PbGe [F-43m] by PET-OMat-S (machine-learned potential) => volume 34 Å³/atom
InGaSnO5 [P2/m], -1.5% biaxial strain in the (001) plane by PBE => lattice constant a 10.90 Å, lattice constant b 3.210 Å, lattice constant c 12.19 Å, density 6.038 g/cm³, mean distance to the nearest neighbour 1.966 Å, shortest distance from Sn to its first shell of neighbours 2.011 Å
Na3ScF6 [P21/c], +1% biaxial strain in the (001) plane by PW91 => calculated smallest direct gap 7.049 eV
FeNiB₂ [Amm2, no. 38], -2.4% [010] uniaxial strain by PET-OMat-S (machine-learned potential) => energy relative to the unstrained cell 3.344 meV/atom, uniaxial stress, positive in tension -5.546 GPa
HfTiSe₂Te₂, freestanding sheet by PBE => work function 5.0 eV
PZT 50/50 (Pb₂ZrTiO₆) [P4/mmm, no. 123], at 7.5 GPa by LAK (remark: doubtful) => mean electron mass 0.84 m_e
Zn₃SSeTe [P3m1, no. 156], under biaxial strain of +1.5% in the (0001) plane by GW (G₀W₀@PBE) => calculated band gap 0.9 eV
Ge3TiO8 [Immm], on the lattice of Ge3SiO8 by GLLB-SC (remark: doubtful) => mean electron mass 1.54 m_e